Simulation summary

water-solvated [WO2(C2H4NO2)(OH)(H2O)] complex, distorted octahedral, singlet, ligand bound by 1 O on N and 1 carbonyl O, protonated at amide N; ligand, in any protonation state: acetohydroxamate | ωB97M-V/SMD//B3LYP-D4 with no outer waters | Wiberg bond order from W to the ligand's O on N 0.56 | Wiberg bond order from W to the ligand's carbonyl O 0.34 | lowest tungsten–oxido Wiberg bond order 1.63 | highest W–oxo Wiberg bond order 1.67 | W-OH bond order (Wiberg) 0.81 | WBI(W–OH₂) 0.18